MgIr2In (Fm-3m, No. 225), (110) facet, 8.9 Å thick film / DFT-PBEsol / surface energy: 1.84 J/m2
TaNb2Si6 (C222, No. 21), (001) facet, 19.7 Å thick film / DFT-PBEsol / surface energy: 2.50 J/m2
Li2CaAg2As2 (R-3m, No. 166), (10-11) facet, 11.2 Å thick film / r²SCAN+SOC (remark: doubtful: it includes the strain energy of another functional's geometry) / surface energy: 0.89 J/m2
AgAuPdSn (P3m1, No. 156), (11-20) facet, 7.7 Å thick film / DFT-HSE06 (remark: doubtful: it includes the strain energy of another functional's geometry) / surface energy: 0.67 J/m2
KAgF3 (Pnma, No. 62), (100) facet, 9.2 Å thick film / DFT-PBEsol / surface energy: 0.23 J/m2
InGaSSe (Pmn21), (100) surface, 3.9 Å film / DFT (LDA) (remark: doubtful: it includes the strain energy of another functional's geometry) / surface energy: 0.32 J/m2
CoPt5 (P-62m), (10-10) surface, 12.3 Å film / WC (remark: doubtful: it includes the strain energy of another functional's geometry) / surface energy: 2.41 J/m2
BaSrPBr (R3m), (11-20) surface, 6.8 Å film / MS0 (remark: doubtful: it includes the strain energy of another functional's geometry) / surface energy: 0.68 J/m2
MgTe (P42/mnm), (100) surface, 7.8 Å film / DFT-PBEsol / surface energy: 0.07 J/m2
MnIr2Al3 (P4/mmm, No. 123), (101) facet, 11.2 Å thick film / DFT-HSE06 (remark: doubtful: it includes the strain energy of another functional's geometry) / surface energy: 2.27 J/m2
FePt4 (R-3m, No. 166), (10-11) facet, 7.1 Å thick film / MACE-MPA-0 (machine-learned potential) / surface energy: 1.95 J/m2
YAgSnTe3 (P2_1/m, No. 11), (100) facet, 8.5 Å thick film / DFT-PBEsol / surface energy: 0.45 J/m2
LaAl3O6 (C2/c, No. 15), (001) facet, 5.4 Å thick film / DFT-PBEsol / surface energy: 1.19 J/m2
Y3PdIn2Al3 (P-62m, No. 189), (10-10) facet, 12.3 Å thick film / DFT-PBEsol / surface energy: 1.29 J/m2
Mg2NbPd3 (P4/mmm), (110) surface, 6.2 Å film / DFT-HSE06 (remark: doubtful: it includes the strain energy of another functional's geometry) / surface energy: 1.46 J/m2
RuIr3 (P63/mmc), (10-10) surface, 9.4 Å film / DFT (LDA) (remark: doubtful: it includes the strain energy of another functional's geometry) / surface energy: 3.10 J/m2